First-principles data

According to HSE06, Pb-site Au (Au_Pb) in rock-salt PbSe has a nearest-neighbour distance d_NN of Au (neighbour: Se), charge -1 of 2.45 Å and an Au off-site displacement, q = -1 of 1.44 Å.